LuB12 (space group Fm-3m), (001) surface, 11.1 Å film by DFT (r2SCAN) -> near-Fermi-level density of states (DOS, window half-width ≈ 0.2 eV) 0.160 states/eV per atom
WMoCr (space group P4/nmm) by DFT (LDA) -> near-Fermi-level density of states (DOS, window half-width ≈ 0.2 eV) 0.667 states/eV per atom
D022 TaNi3, (100) facet, slab thickness = 3.6 Å by vdW-DF2 -> near-Fermi-level density of states (DOS, window half-width ≈ 0.2 eV) 1.335 states/eV per atom
Co4Pd (space group R-3m), (10-11) surface, 4.4 Å film by optPBE-vdW -> near-Fermi-level density of states (DOS, window half-width ≈ 0.2 eV) 1.093 states/eV per atom, spin polarization ratio near the Fermi energy -73.35 %, maximum local spin moment 1.898 μB